Computed values

Ni5GeAs in P4/mmm by optB88-vdW → density of states within about 0.2 eV of the Fermi level 0.602 states/eV per atom
hafnium nickel antimonide (HfNi6Sb) in P4/mmm by PBEsol → volume 12 Å³/atom
intermetallic Sc3Co2Ga in P4/mmm, ferromagnetic (110) sheets with alternating magnetization by BEEF-vdW → density of states within about 0.4 eV of the Fermi level 0.647 states/eV per atom, largest spin moment on one atom 0.000 μB, energy relative to the ferromagnetic start 27.37 meV per Co atom
Cr2TaZrC4 in P2/m by vdW-DF2 (remark: not the ground state; doubtful: it includes the strain energy of another functional's geometry) → formation energy -0.3 eV/atom
iron germanide (Fe5Ge) in P-3m1 by PET-OMat-S (machine-learned potential) → lowest optical phonon at the zone centre (negative if imaginary) 145.4 cm⁻¹
tantalum phosphide (TaP) in Fm-3m by HISS → density of states within about 0.2 eV of the Fermi level 0.573 states/eV per atom, mean Fermi velocity 8.194 10⁵ m/s
YbOCl in R-3m, under uniaxial strain of -3% in the [11-20] direction by r2SCAN+D3(BJ) → mean electron effective mass 1.18 m_e
AlGaS2Se in Cmc21 by HSE06+D3 (remark: doubtful) → mean electron effective mass 0.41 m_e
Rh2Pt4In7Sn in Pm, +1.6% uniaxial strain along [100] by MS-B86bl → density of states within about 0.4 eV of the Fermi level 0.497 states/eV per atom
uranium platinum boride (UPt4B) in P6/mmm by rMS-RPBEl (remark: doubtful: the cells may be in different spin or electronic states, so their differences needn't come from the stated change) → net magnetic moment 0.3 μB/atom
CsCl-type CaO by PBEsol → mean electron effective mass 0.58 m_e; vs measured: CaO (phase not stated): electron mass = 0.5 m_e (700 K, Hall mobility)
indium mercury selenide (In4HgSe3) in P2/c by PBEsol → density of states within about 0.4 eV of the Fermi level 0.313 states/eV per atom
Ba3CaLa2N4 in Pm, at 1.5 GPa by r²SCAN → density of states within about 0.2 eV of the Fermi level 0.316 states/eV per atom
YNaKCsCl6 in F-43m by LDA (remark: without LO-TO splitting) → highest zone-center phonon frequency 310 cm-1
intermetallic YCoGa5 in P4/mmm by r2SCAN+rVV10 → density of states within about 0.2 eV of the Fermi level 0.252 states/eV per atom
beryllium copper telluride (BeCu3Te4) in P-43m by HSE03+SOC → density of states within about 0.2 eV of the Fermi level 0.440 states/eV per atom, shear modulus (Hill average) 13.01 GPa, Young's modulus (Hill average) 36.22 GPa, elastic constant C11 68.06 GPa, elastic constant C12 49.64 GPa, elastic constant C44 16.40 GPa
intermetallic MnPt2Co3 in C2/m, under uniaxial strain of +1.5% in the [010] direction by r²SCAN (remark: doubtful) → volume 13 Å³/atom
intermetallic LaFe2Pb in P63/mmc by LDA → calculated band gap 0.0 eV
Zn3Sn3SeTe5 in P2/m by r²SCAN → formation energy -0.2 eV/atom
intermetallic W3Co2Cu3 in P-62m, at the lattice parameters of Ti3Co2Cu3 by r²SCAN → mean distance to the nearest neighbour 2.494 Å, mean distance from the W site to its 12 nearest neighbours 2.658 Å
CuCN2 in P63/mmc by PET-OMat-S (machine-learned potential) (remark: doubtful: the cell is unstable against strain in DFT) → elastic constant C11 61.61 GPa, elastic constant C12 134.0 GPa, elastic constant C13 80.95 GPa, elastic constant C33 336.8 GPa, elastic constant C44 12.17 GPa
intermetallic ScAgLi2 in Fm-3m by r²SCAN → density of states within about 0.2 eV of the Fermi level 1.262 states/eV per atom, mean Fermi velocity 2.720 10⁵ m/s
intermetallic NbMn8Fe3 in P3m1 by PBEsol+DMFT → largest lasting moment of a d shell in the paramagnet 1.150 μB, largest instantaneous moment of a d shell 2.152 μB, mass enhancement of the quasiparticles 1.829
Sn2Hg2AsSb3 in C2 by PET-OMAD-S (machine-learned potential) → formation energy 0.0 eV/atom
rock-salt HgTe in Fm-3m, at 2 GPa by TASK → density of states within about 0.2 eV of the Fermi level 0.537 states/eV per atom, mean Fermi velocity 8.218 10⁵ m/s
intermetallic PtLi7 in Fm-3m, (001) in-plane biaxial strain of +1% by MACE-MPA-0 (machine-learned potential) → energy relative to the unstrained cell 0.106 meV/atom, mean in-plane stress, positive in tension 0.099 GPa
niobium molybdenum telluride (Nb2MoTe6) in C2/m, (100) in-plane biaxial strain of +0.5% by r2SCAN+D3(BJ) → energy relative to the unstrained cell 0.232 meV/atom, mean in-plane stress, positive in tension 0.396 GPa
titanium selenide (TiSe2) in R-3m by HSE06+D3(BJ) → density of states within about 0.2 eV of the Fermi level 0.097 states/eV per atom
intermetallic MnRu3Ga4 in P4/mmm, at the lattice parameters of MnFe3Ga4 by rMS-RPBEl → net magnetic moment 0.3 μB/atom
Ca3VN3 in Cmcm by PBEsol → formation energy -1.2 eV/atom
zirconium vanadium germanide (Zr4VGe3) in I4/mcm by PET-OMat-S (machine-learned potential) → lowest optical phonon at the zone centre (negative if imaginary) 80.52 cm⁻¹
barium strontium indium arsenide (Ba2SrIn2As4) in C2/m by PET-OMat-S (machine-learned potential) → lowest optical phonon at the zone centre (negative if imaginary) 46.68 cm⁻¹